Calculated properties

When TiNbSi₄ [Amm2] is calculated with PBEsol, the density of states within about 0.4 eV of the Fermi level is 0.398 states/eV per atom.

When Zr3Sn [Fm-3m] is calculated with LDA, the density of states within about 0.4 eV of the Fermi level is 1.178 states/eV per atom.

We ran PBEsol on a neutral missing Fe atom in FeNi [R-3m] (cell size N_atoms = 32) and found that its density of states within about 0.4 eV of the Fermi level is 1.122 states/eV per atom, its spin polarisation near the Fermi level is -43.60 %, its net spin moment of the cell is 48.31 μB and its largest spin moment on one atom is 2.501 μB.

We ran rev-vdW-DF2 on ScHfCu2 [P4/mmm] and found that its density of states within about 0.4 eV of the Fermi level is 0.995 states/eV per atom.

When Fe substituting for Co (site 1 of 2) in Co3NiSi8 [Pmmm] (1 in 6) is calculated with PBEsol, the density of states within about 0.4 eV of the Fermi level is 0.319 states/eV per atom.

We ran PBE on a Pd-on-Co substitution in cubic Laves phase TaCo₂ (1 out of 16) and found that its density of states within about 0.4 eV of the Fermi level is 1.427 states/eV per atom, its spin polarisation near the Fermi level is -12.18 %, its net spin moment of the cell is 4.543 μB and its largest spin moment on one atom is 0.364 μB.

When In substituting for Al (next to 6 Al and 6 Cu) in eta2-AlCu [C2/m] (1 in 15) is calculated with PBEsol, the density of states within about 0.4 eV of the Fermi level is 0.196 states/eV per atom.

We ran optB88-vdW on Pt₆GeSi₂ [P-6] and found that its density of states within about 0.4 eV of the Fermi level is 0.240 states/eV per atom.

When TaNbWSe₄S₂ [Cm] is calculated with optB88-vdW (remark: doubtful: the average over energy may be far from the value at the Fermi level itself, and can even change the other way), the density of states within about 0.4 eV of the Fermi level is 0.389 states/eV per atom.

When a Sb-on-Te substitution in WVS₂Te₂ [P-6m2] (dopant: Sb, 25%) is calculated with LDA, the density of states within about 0.4 eV of the Fermi level is 0.442 states/eV per atom, the spin polarisation near the Fermi level is -6.30 %, the net spin moment of the cell is 0.745 μB and the largest spin moment on one atom is 0.518 μB.

When a neutral missing Zr atom in ZrTi₂N₃ [P-3m1] (cell size N_atoms = 24) is calculated with PBE+SOC, the density of states within about 0.4 eV of the Fermi level is 0.368 states/eV per atom.

When Si₄GeC₃ [P-43m] is calculated with BLYP, the density of states within about 0.4 eV of the Fermi level is 0.101 states/eV per atom.